Compound & Space group & Method & Remark & E_mix (ref. Nb4Mo3Ru and Nb4Mo3Ir, both Pmmm) [meV atom⁻¹] \\
\hline
Nb8Mo6IrRu & #69 & MS1 & doubtful: it includes the strain energy of another functional's geometry & -1.748 \\